Relaxed structures from a DFT study of the reaction SiH2I2* → SiHI2* + H* on Si-terminated tetragonal MoSi2(112) precovered with 4.0 N(CH3)2 per nm²

They can include metastable forms and reference structures, such as a clean host or a free molecule. Learned potentials proposed many of the starting structures, and made any amorphous part.

A slab (C10H30Mo24N5Si60), relaxed in rev-vdW-DF2 with the first 48 atoms held:
129
Lattice="12.8556 0 0 -3.222 9.6417 0 0 0 27.5" pbc="T T F"
Si 3.178 3.18 6
Si 9.606 3.18 6
Si -0.039 6.394 6
Si 6.389 6.394 6
Si 3.172 9.608 6
Si 9.6 9.608 6
Si 5.609 2.397 6.673
Si 12.036 2.397 6.673
Si 2.392 5.611 6.673
Si 8.82 5.611 6.673
Si -0.825 8.825 6.673
Si 5.603 8.825 6.673
Mo 1.581 1.583 7.321
Mo 8.009 1.583 7.321
Mo 4.793 4.797 7.321
Mo 11.22 4.797 7.321
Mo 1.576 8.011 7.321
Mo 8.004 8.011 7.321
Si 3.982 0.769 7.968
Si 10.41 0.769 7.968
Si 0.765 3.983 7.968
Si 7.193 3.983 7.968
Si 3.977 7.197 7.968
Si 10.404 7.197 7.968
Si 3.196 3.199 8.641
Si 9.624 3.199 8.641
Si -0.02 6.413 8.641
Si 6.407 6.413 8.641
Si 3.191 9.627 8.641
Si 9.619 9.627 8.641
Mo 5.597 2.385 9.289
Mo 12.024 2.385 9.289
Mo 2.38 5.599 9.289
Mo 8.808 5.599 9.289
Mo -0.836 8.813 9.289
Mo 5.591 8.813 9.289
Si 1.57 1.571 9.937
Si 7.997 1.571 9.937
Si 4.781 4.785 9.937
Si 11.209 4.785 9.937
Si 1.564 7.999 9.937
Si 7.992 7.999 9.937
Si 4 0.787 10.609
Si 10.428 0.787 10.609
Si 0.784 4.001 10.609
Si 7.212 4.001 10.609
Si 3.995 7.215 10.609
Si 10.423 7.215 10.609
Mo 9.615 3.2 11.244
Mo 3.191 9.631 11.249
Mo 9.617 9.625 11.244
Mo 3.195 3.199 11.256
Mo -0.021 6.417 11.259
Mo 6.411 6.406 11.26
Si 5.617 2.405 11.841
Si 12.047 2.406 11.863
Si 2.398 5.611 11.875
Si 8.832 5.614 11.869
Si -0.82 8.828 11.866
Si 5.617 8.822 11.874
Si 8.013 1.589 12.71
Si 4.775 4.816 12.749
Si 1.564 8.015 12.748
Si 1.564 1.576 12.766
Si 11.195 4.786 12.781
Si 7.99 8.012 12.764
Mo 4.015 0.802 13.147
Mo 10.442 0.806 13.128
Mo 0.778 4.007 13.131
Mo 3.999 7.227 13.123
Mo 10.433 7.233 13.146
Mo 7.229 4.015 13.159
Si 9.576 3.173 13.831
Si -0.093 6.396 13.843
Si 3.151 9.609 13.816
Si 9.543 9.616 13.823
Si 3.101 3.225 13.851
Si 6.348 6.426 13.853
Si 5.531 2.547 14.277
Si -0.844 2.537 14.486
Si 8.794 5.771 14.491
Si 2.246 5.893 14.485
Si -0.914 9.042 14.487
Si 5.493 9.092 14.482
H 4.343 5.119 16.137
N -0.822 2.483 16.223
N 8.855 5.551 16.225
N 2.389 5.896 16.23
N 5.492 9.034 16.236
N -0.916 9.164 16.227
H 4.208 0.417 16.289
H 0.91 3.667 16.343
H -1.974 6.121 16.311
H 7.48 8.332 16.303
H 10.277 1.327 16.409
H 6.891 4.814 16.437
H 10.025 8.32 16.496
H 6.775 0.154 16.558
H 0.515 6.783 16.606
C 7.866 4.763 16.941
C 3.539 5.286 16.871
C 10.152 5.534 16.888
C 6.55 8.283 16.891
C 3.352 0.226 16.951
C 11.068 1.766 17.033
C 0.233 3.102 17
H 8.156 3.692 16.999
H 10.541 4.503 16.97
H 6.286 7.212 17.01
C 4.268 9.097 17.017
H 3.771 8.112 17.112
C -2.045 8.826 17.075
C 1.388 6.394 17.153
H 2.992 1.2 17.34
H 3.281 4.307 17.329
H 0.742 0.095 17.53
H 0.827 2.344 17.548
H 11.553 0.951 17.603
H 3.941 5.935 17.672
H 10.593 2.444 17.77
H -0.193 3.792 17.754
H 1.043 5.607 17.85
H 1.795 7.222 17.766
H 0.477 9.268 17.814
H 10.074 5.959 17.905
H -1.734 8.159 17.9
H 6.752 8.697 17.896
H 7.753 5.144 17.973
H 4.495 9.471 18.033
